Computed values

tetragonal KNa<sub>4</sub>CuO<sub>2</sub>Se in P4/mmm, uniaxial strain ∥ [001]: -1.5%; HSEsol; calculated smallest direct gap 2.907 eV
trigonal Cd<sub>2</sub>Be<sub>2</sub>SSe<sub>3</sub> in P3m1; hybrid DFT (HSE06); calculated smallest direct gap 2.099 eV
orthorhombic InGa<sub>3</sub>N<sub>4</sub> in Pmm2; DFT-PBEsol; volume 12 Å³ per atom
tetragonal NiCuIn<sub>4</sub> in P4/mmm, at 3 GPa; DFT-PBEsol; lowest optical phonon at the zone centre (negative if imaginary) 80.34 cm⁻¹
orthorhombic LaNiGe<sub>3</sub> in Fmm2; DFT-PBEsol; density of states within about 0.4 eV of the Fermi level 0.281 states/eV per atom
PtB in P-3m1; DFT-PBEsol; density of states within about 0.2 eV of the Fermi level 0.090 states/eV per atom; shear modulus (Hill average) 76.45 GPa; Young's modulus (Hill average) 206.3 GPa; elastic constant C11 297.6 GPa; elastic constant C12 189.1 GPa; elastic constant C13 160.2 GPa
trigonal Rh<sub>2</sub>In<sub>2</sub>Sn in P-3m1, under biaxial strain of +3% in the (0001) plane; hybrid DFT (HSE06); lowest optical phonon at the zone centre (negative if imaginary) 93.56 cm⁻¹
cubic CsBaIrH<sub>6</sub> in F-43m; RPA@r2SCAN; formation energy -0.5 eV per atom